monoclinic ZrO2 in P21/c, K on Zr's site | r²SCAN | displacement of the K atom from the lattice site (charge +1) 0.71 Å